Within DFT (r2SCAN), Pt substituting for Pd (next to 4 Cu, 5 Pd and 3 Y) in Y2Pd5Cu5 (Pmmm) (1 in 10) is found to have a D(E) averaged from about 0.4 eV below to about 0.4 eV above E<sub>F</sub> of 0.312 states/eV per atom.
The (100) surface of Rh<sub>2</sub>Ge (Pnma) (5.4 Å film) was studied in HISS, where its D(E) averaged from about 0.2 eV below to about 0.2 eV above E<sub>F</sub> equals 0.431 states/eV per atom.